Simulation summary

Formula & Symmetry & Method & Magnetic moment [μB per atom] \\
\hline
Ni$_7$Pd$_2$ & P-31m & WC & 0.58 \\
VSi$_2$C$_3$ & Cmc2$_1$ & r²SCAN & 0.17 \\
Mn$_2$Ni$_3$AlS$_8$ & R-3m & HSE & 0.49 \\
CoPt3Ni4 & P4/mmm & GGA-PBEsol & 0.69 \\